Calculated properties

Q: What does RPBE give for Ge at the Σ3 symmetric tilt boundary with (111) boundary plane and [11̄0] tilt axis in fcc Cu (one impurity atom per 0.66 nm²) (remark: the same calculation in r2SCAN missed its lab check)?
A: The E_seg at the most favorable segregation site, relative to a substitutional site in bulk Cu (negative if bound) is 0.00 eV.